At the PBEsol level, CaO₆OsRu [P312, trigonal] (remark: doubtful) shows a lowest optical-branch frequency at the BZ center (negative for an imaginary mode) of 153.8 cm-1.
According to PBEsol, AlB2-type B₂Nb has a lowest optical-branch frequency at the BZ center (negative for an imaginary mode) of 437.9 cm-1.
According to PET-OMat-S (machine-learned potential), AgAl₄Cu₂Ir [Cmm2, orthorhombic] has a lowest optical-branch frequency at the BZ center (negative for an imaginary mode) of 58.77 cm-1.
At the PBEsol level, Cu₃S₃TaTe [R3m, rhombohedral] (+3.38% shear strain between [0001] and [1-100]) shows a lowest optical-branch frequency at the BZ center (negative for an imaginary mode) of 79.13 cm-1.